Calculated properties

crystal & system & functional & remark & ¹¹⁵In C_Q [MHz] \\
\hline
non-crystalline InGaZnO4 & In atom (bonded to 5 O at 2.07 to 2.21 Å), quenched sample no. 1, free of defects & LAK on r²SCAN geometries & such values missed their lab check, which had only other elements; a learned potential made the glass; the sign means little, as η is near 1 & -164 \\